{"formula": "GeI3", "sg": "R-3, #148", "case": "under biaxial strain of -3% in the (10-10) plane", "xc": "r2SCAN+D3(BJ)", "volume [Å3/atom]": 41}
{"formula": "ordered In0.75Ga0.25As", "sg": "Amm2, #38", "case": "under biaxial strain of +4.5% in the (001) plane", "xc": "vdW-DF3-opt1", "volume [Å3/atom]": 30}
{"formula": "MgZnCo4S8", "sg": "F-43m", "case": "-1% biaxial strain in the (111) plane", "xc": "r2SCAN", "volume [Å3/atom]": 16}
{"formula": "Ga4NP2As", "sg": "P3m1, #156", "case": "at 7.5 gigapascals", "xc": "r2SCAN", "volume [Å3/atom]": 17}